DFT results

Within PBEsol, cubic HgHfF6 [Fm-3m] is found to have an E_f of -2.90 eV atom⁻¹. Within LDA, rhombohedral Ag3AuS2 [R-3m] (remark: doubtful: it includes the strain energy of another functional's geometry) is found to have an E_f of 0.04 eV atom⁻¹. trigonal Sc6O [P-31m] (uniaxially strained by -1.5% along [0001]) was studied in r2SCAN (remark: without LO-TO splitting), where its top zone-centre optical mode equals 364 cm^-1. BeZn2O3 [Imm2] was studied in PET-MAD-S 1.6 (machine-learned potential), where its orientation-averaged phonon thermal conductivity at room temperature equals 24.25 W m-1 K-1 and its κ_l,avg (300 K, no isotope scattering) equals 26.66 W m-1 K-1. hexagonal ordered Ti0.75Zr0.25 [P-6m2] was studied in r2SCAN-L, where its E_f equals 0.06 eV atom⁻¹. Within r2SCAN+D3(BJ), triclinic ordered HfSnTe2.5S1.5 [P1] is found to have a mean bond length at the Te site for 3-fold coordination of 2.972 Å. Within r2SCAN, ScGaIn2S6 [Pm] (on the lattice of ScGaBi2S6) is found to have a lowest Γ-point phonon frequency excluding acoustic modes (imaginary reported as negative) of 28.73 cm^-1, a direction-averaged optical dielectric constant of 5.488 and an orientationally averaged refractive index in the long-wavelength limit of 2.343. Within r2SCAN+D3(BJ)-ATM, Mg3ZnTe4 [P-43m] (+4.5% biaxial strain in the (111) plane) is found to have a computed energy band gap of 1.97 eV. cubic sodium tetraselenoantimonate was studied in HSE06, where its computed energy band gap equals 2.09 eV. trigonal scandium oxysulphide [P-3m1] was studied in SevenNet-0 (machine-learned potential), where its K_0 equals 137 GPa. Within r2SCAN, rhombohedral MgInGaO4 [R3m] (-1% equibiaxial strain in (0001)) is found to have a ΔE vs. the undeformed cell of 2.192 meV/atom and an average in-plane stress (σ_xx + σ_yy)/2 (tensile > 0) of -3.076 GPa. hexagonal ordered Ti0.5Hf0.5S2 [P-6m2] was studied in LDA (remark: doubtful: it includes the strain energy of another functional's geometry), where its E_f equals -1.37 eV atom⁻¹.